Computed values

We ran DFT-r2SCAN on In6 S5 Se3 (Cm, No. 8) and found that its K0 is 54 GPa.
We ran DFT-PBEsol on a neutral vacant tin site in Ge2 S1 Sn1 Te2 (P3m1, No. 156) (pure-element reservoirs, 24-atom supercell) and found that its formation energy is 0.85 eV.
We ran DFT-PBEsol on Al1 Au4 In3 Ti4 (Imm2, No. 44) and found that its average volume per atom is 17.5 A^3/atom.
We ran PBEsol+D3(BJ) on the (110) surface of BaSr3S4 (P4/mmm) (12.2 Å film) and found that its E_vac − E_VBM is 4.04 eV.